compound, theory, remark, result
a-Hf0.56Y0.44O1.78, r2SCAN, a learned potential made the glass, static dielectric constant 19.646
a-Zn0.6Si0.2W0.2O1.6, r²SCAN+rVV10, a learned potential made the glass; this method failed its lab check; its conductivities tend to be low, AF thermal conductivity at 600 K 0.679 W/(m·K)